Computed values

| formula | space group | case | functional | result |
|---|---|---|---|---|
| Sc<sub>5</sub>Rh<sub>4</sub>Si<sub>10</sub> | P4/mbm | (100) facet, top layer a half-occupied layer of ScSi<sub>2</sub>, then Rh, Si, Sc, Si, Si, Sc, Si, Rh, Rh, Si, Sc, Si, Si, Sc, Si, Rh, ScSi<sub>2</sub> and Rh | r2SCAN meta-GGA | vertical relaxation of surface silicon (negative towards the centre of the slab) -0.12 Å; vertical relaxation of surface scandium (negative towards the centre of the slab) -0.28 Å |
| TlTaS<sub>3</sub> | Pnma | (001) facet, top layer S, then Tl | r2SCAN meta-GGA | vertical relaxation of surface sulfur (negative towards the centre of the slab) 0.04 Å |
| Y4GeO8 | Pnma | (100) surface, ending in 2 O over Y and Ge | r2SCAN meta-GGA | vertical relaxation of surface oxygen (negative towards the centre of the slab) 0.08 Å |
| Mg2SeS | R-3m | (10-11) surface, ending in half a plane of Se over Mg | r2SCAN meta-GGA | vertical relaxation of surface selenium (negative towards the centre of the slab) 0.34 Å |
| L12 TaIr3 | Pm-3m | (110) surface, ending in half a plane of Ir over TaIr | r2SCAN meta-GGA | vertical relaxation of surface iridium (negative towards the centre of the slab) -0.17 Å |
| distorted infinite-layer CaFeO<sub>2</sub> | - | (101) facet, top layer O, then Fe | r²SCAN+U | vertical relaxation of surface oxygen (negative towards the centre of the slab) -0.29 Å |
| BaGa<sub>2</sub>As<sub>2</sub> | P2<sub>1</sub>/c | (100) facet, top layer Ba, then As | r²SCAN+rVV10 | vertical relaxation of surface barium (negative towards the centre of the slab) -0.45 Å |
| Li<sub>3</sub>TaO<sub>4</sub> | P2/c | (11-1) facet, top layer Li<sub>2</sub>O, then LiO, 2 O, LiTa, 2 O, Ta and LiO | r2SCAN meta-GGA | vertical relaxation of surface oxygen (negative towards the centre of the slab) 0.04 Å |
| Mn<sub>2</sub>As | P4/nmm | (001) facet, top layer Mn, then As | r2SCAN meta-GGA | vertical relaxation of surface manganese (negative towards the centre of the slab) -0.17 Å |
| Be | P6<sub>3</sub>/mmc | (10-11) facet, top layer Be, then Be | r2SCAN meta-GGA | vertical relaxation of surface beryllium (negative towards the centre of the slab) -0.04 Å |
| inverse trirutile Cr<sub>2</sub>WO<sub>6</sub> | P4<sub>2</sub>/mnm | (110) facet, top layer 3 O, then Cr<sub>4</sub>W<sub>2</sub>O<sub>6</sub> | r²SCAN+U | vertical relaxation of surface oxygen (negative towards the centre of the slab) -0.01 Å |
| Sc<sub>3</sub>GaC | Pm-3m | (110) facet, top layer a half-occupied layer of Sc, then ScGaC | r2SCAN meta-GGA | vertical relaxation of surface scandium (negative towards the centre of the slab) -0.46 Å |
| ZrIr | Pm-3m | (111) facet, top layer a half-occupied layer of Zr, then Ir | r2SCAN meta-GGA | vertical relaxation of surface zirconium (negative towards the centre of the slab) -0.20 Å |
| La<sub>5</sub>Si<sub>3</sub>O | I4/mcm | (101) facet, top layer a half-occupied layer of La, then La and Si | r2SCAN meta-GGA | vertical relaxation of surface lanthanum (negative towards the centre of the slab) -0.28 Å |
| CoBi<sub>3</sub> | P2<sub>1</sub>/c | (011) facet, top layer Bi, then Bi and Bi | r²SCAN+rVV10 | vertical relaxation of surface bismuth (negative towards the centre of the slab) -0.02 Å |
| delafossite CuFeO<sub>2</sub> | R-3m | (01-12) facet, top layer O, then CuFe | r²SCAN+U | vertical relaxation of surface oxygen (negative towards the centre of the slab) -0.09 Å |